First-principles data

At the r2SCAN meta-GGA level, an O atom (bonded to 1 In, 1 Ga and 2 Zn; 3.02 Å from the defect) at interstitial H (charge -1; as a hydroxyl; nearest metals In at 2.5 Å, In at 2.6 Å, In at 2.8 Å, Zn at 2.8 Å and Ga at 3.0 Å) in amorphous In-Ga-Zn-O (In:Ga:Zn = 1:1:2) (remark: not checked against measurements; a learned potential made the glass; metals trap two of the electrons, and in HSE06 such forms are almost never as stable as charge +1; includes a lasting rearrangement of the glass; without the cell's charged background, about 0.2 eV higher per unit of positive charge; with the core hole its sign may differ) shows an initial-state O 1s core-level binding energy shift relative to the O average in the defect-free film of 0.33 eV and a change in the atom's initial-state O 1s binding energy on introducing the defect of 0.14 eV.

According to r2SCAN meta-GGA, an O atom (bonded to 3 In and 1 Zn; 3.74 Å from the defect) at interstitial H (charge +1; as a hydroxyl; nearest metals In at 2.5 Å, Zn at 2.6 Å, In at 2.8 Å, In at 2.8 Å and Zn at 2.8 Å) in amorphous In-Ga-Zn-O (In:Ga:Zn = 3:1:1) (remark: not checked against measurements; a learned potential made the glass; includes a lasting rearrangement of the glass; without the cell's charged background, about 0.2 eV higher per unit of positive charge; with the core hole its sign may differ) has an initial-state O 1s core-level binding energy shift relative to the O average in the defect-free film of -0.23 eV and a change in the atom's initial-state O 1s binding energy on introducing the defect of -0.04 eV.

According to r2SCAN meta-GGA, an O atom (bonded to 2 In, 1 Ga and 1 Zn; 3.70 Å from the defect) at interstitial H (charge +1; as a hydroxyl; nearest metals Zn at 2.3 Å, Zn at 2.5 Å, In at 2.7 Å, Ga at 2.9 Å and Ga at 3.0 Å) in amorphous In-Ga-Zn-O (In:Ga:Zn = 2:2:1) (remark: not checked against measurements; a learned potential made the glass; includes a lasting rearrangement of the glass; without the cell's charged background, about 0.2 eV higher per unit of positive charge; with the core hole its sign may differ) has an initial-state O 1s core-level binding energy shift relative to the O average in the defect-free film of 0.30 eV and a change in the atom's initial-state O 1s binding energy on introducing the defect of 0.05 eV.

According to r2SCAN meta-GGA, an O atom (bonded to 4 In; 2.87 Å from the defect) at interstitial H (charge +1; as a hydroxyl; nearest metals Zn at 2.2 Å, In at 2.6 Å, In at 2.7 Å, In at 2.8 Å and In at 2.9 Å) in amorphous In-Ga-Zn oxide (In:Ga:Zn = 10:1:1) (remark: not checked against measurements; a learned potential made the glass; without the cell's charged background, about 0.2 eV higher per unit of positive charge; with the core hole its sign may differ) has an initial-state O 1s core-level binding energy shift relative to the O average in the defect-free film of 0.04 eV and a change in the atom's initial-state O 1s binding energy on introducing the defect of 0.09 eV.

According to r2SCAN meta-GGA, an O atom (neighbours Zn at 1.99 Å (which has 4 O), In at 2.07 Å (5 O), In at 2.24 Å (6 O); 2.63 Å from the defect) at interstitial H (charge -1; as H on metal; nearest metals In at 1.7 Å, In at 2.1 Å, Zn at 2.5 Å, In at 3.2 Å and In at 3.4 Å) in amorphous In-Ga-Zn-O (In:Ga:Zn = 2:1:1) (remark: not checked against measurements; a learned potential made the glass; usually not the lowest form at this charge; includes a lasting rearrangement of the glass; without the cell's charged background, about 0.2 eV higher per unit of positive charge; with the core hole its sign may differ) has an initial-state O 1s core-level binding energy shift relative to the O average in the defect-free film of -0.71 eV and a change in the atom's initial-state O 1s binding energy on introducing the defect of -0.74 eV.

According to r2SCAN meta-GGA, an O atom (bonded to 1 In, 1 Ga and 2 Zn; 3.48 Å from the defect) at an O vacancy (charge 0; the missing O was bonded to 1 In and 3 Ga; nearest metals Ga at 1.8 Å, Ga at 2.3 Å, Ga at 2.3 Å, In at 2.4 Å and Ga at 3.6 Å) in amorphous InGaZnO4 (a-InGaZnO4) (remark: not checked against measurements; a learned potential made the glass; it may ionize in a larger cell; with the core hole its sign may differ) has an initial-state O 1s core-level binding energy shift relative to the O average in the defect-free film of -0.27 eV and a change in the atom's initial-state O 1s binding energy on introducing the defect of -0.02 eV.

At the r2SCAN meta-GGA level, an O atom (bonded to 4 Zn; 2.92 Å from the defect) at interstitial H (charge +1; as a hydroxyl; nearest metals Zn at 2.3 Å, Zn at 2.4 Å, Zn at 2.4 Å, Zn at 2.6 Å and Zn at 2.7 Å) in amorphous In-Ga-Zn oxide (In:Ga:Zn = 1:1:4) (remark: not checked against measurements; a learned potential made the glass; includes a lasting rearrangement of the glass; without the cell's charged background, about 0.2 eV higher per unit of positive charge; with the core hole its sign may differ) shows an initial-state O 1s core-level binding energy shift relative to the O average in the defect-free film of 0.36 eV and a change in the atom's initial-state O 1s binding energy on introducing the defect of 0.10 eV.

According to r2SCAN meta-GGA, an O atom (bonded to 3 Ga and 1 Zn; 2.67 Å from the defect) at interstitial H (charge +1; as a hydroxyl; nearest metals Ga at 2.3 Å, Zn at 2.5 Å, Ga at 2.5 Å, Ga at 2.5 Å and Zn at 2.8 Å) in amorphous In-Ga-Zn-O (In:Ga:Zn = 1:4:1) (remark: not checked against measurements; a learned potential made the glass; without the cell's charged background, about 0.2 eV higher per unit of positive charge; with the core hole its sign may differ) has an initial-state O 1s core-level binding energy shift relative to the O average in the defect-free film of 0.63 eV and a change in the atom's initial-state O 1s binding energy on introducing the defect of -0.10 eV.

According to r2SCAN meta-GGA, an O atom (bonded to 4 Zn; to 3 Zn without the defect; 3.47 Å from the defect) at interstitial H (charge +1; as a hydroxyl; nearest metals Zn at 2.5 Å, Zn at 2.5 Å, In at 2.7 Å, Ga at 2.9 Å and Zn at 3.0 Å) in amorphous In-Ga-Zn-O (In:Ga:Zn = 1:3:6) (remark: not checked against measurements; a learned potential made the glass; the structure isn't a minimum in HSE06; without the cell's charged background, about 0.2 eV higher per unit of positive charge; with the core hole its sign may differ) has an initial-state O 1s core-level binding energy shift relative to the O average in the defect-free film of -0.20 eV and a change in the atom's initial-state O 1s binding energy on introducing the defect of 0.12 eV.

At the r2SCAN meta-GGA level, an O atom (bonded to 2 Ga and 1 Zn; 3.72 Å from the defect) at an O vacancy (charge +2; the missing O was bonded to 4 Zn; nearest metals Zn at 2.3 Å, Zn at 2.7 Å, Zn at 2.8 Å, Zn at 3.4 Å and Zn at 3.7 Å) in amorphous Ga-Zn-O with Ga:Zn = 1:5 (remark: not checked against measurements; a learned potential made the glass; without the cell's charged background, about 0.2 eV higher per unit of positive charge; with the core hole its sign may differ) shows an initial-state O 1s core-level binding energy shift relative to the O average in the defect-free film of 0.20 eV and a change in the atom's initial-state O 1s binding energy on introducing the defect of -0.02 eV.

At the r2SCAN meta-GGA level, an O atom (bonded to 1 Ga and 3 Zn; 3.82 Å from the defect) at an O vacancy holding one H (charge -1; as H on metal; the missing O was bonded to 2 Ga and 2 Zn; nearest metals Ga at 1.5 Å, Ga at 1.6 Å, Zn at 1.9 Å, Zn at 2.4 Å and Zn at 2.9 Å) in amorphous Ga-Zn-O with Ga:Zn = 1:1 (remark: not checked against measurements; a learned potential made the glass; metals trap two of the electrons, and in HSE06 such forms are almost never as stable as charge +1; without the cell's charged background, about 0.2 eV higher per unit of positive charge; with the core hole its sign may differ) shows an initial-state O 1s core-level binding energy shift relative to the O average in the defect-free film of 0.33 eV and a change in the atom's initial-state O 1s binding energy on introducing the defect of -0.02 eV.

At the r2SCAN meta-GGA level, an O atom (bonded to 4 Zn; 3.36 Å from the defect) at an O vacancy (charge 0; the missing O was bonded to 4 Zn; nearest metals Zn at 1.4 Å, Zn at 1.7 Å, Zn at 2.1 Å, Zn at 2.5 Å and Zn at 3.6 Å) in amorphous In-Zn-O with In:Zn = 1:5 (remark: not checked against measurements; a learned potential made the glass; with the core hole its sign may differ) shows an initial-state O 1s core-level binding energy shift relative to the O average in the defect-free film of -0.20 eV and a change in the atom's initial-state O 1s binding energy on introducing the defect of -0.26 eV.